At the r2SCAN level, copper(II) metavanadate (P-1) (remark: the magnetic order is undecided) shows a net magnetic moment μ of 0.1 Bohr magnetons per atom. According to r2SCAN, CoScTe (F-43m) has a net magnetic moment μ of 0.0 Bohr magnetons per atom.